First-principles data

According to rev-vdW-DF2, the band of the Si-O stretch of OH bonded to Si (mixed with the motion of the slab's own bonds; the lower in wavenumber of 2 such; 4 modes per cell) at the reacting site before the step O-H* + SiMe3(NEt2) → O-SiMe2(NEt2)* + CH4 on a-SiO2 terminated by OH at an areal density of 4.1 nm⁻² (cell area 1.5 nm²) (remark: not checked against measurements; one small patch, and a learned potential made the glass) has an integrated IR absorption intensity per cell, polarised along the surface normal of 250 km/mol.